{"compound": "In₆AlP₄As₃", "space_group": "No. 160", "method": "PET-OMat-S (machine-learned potential)", "c44 [GPa]": 26.05, "ν_VRH": 0.273, "Vickers hardness (empirical model) [GPa]": 4.497, "polycrystalline P-wave velocity [km/s]": 4.508, "shear sound speed (polycrystalline) [km/s]": 2.518, "elastic Debye temperature θD [K]": 278.6}